| Formula | Symmetry | System | Theory | Remark | Electronic DOS in a window of about ±0.4 eV centered on the Fermi energy [states/eV per atom] |
|---|---|---|---|---|---|
| monoclinic Ti2Hf2P5 | C2/m, #12 | - | rVV10 | - | 0.404 |
| cubic SnInAu | F-43m, #216 | Ga_In center, 1 in 8 | HISS | doubtful | 0.234 |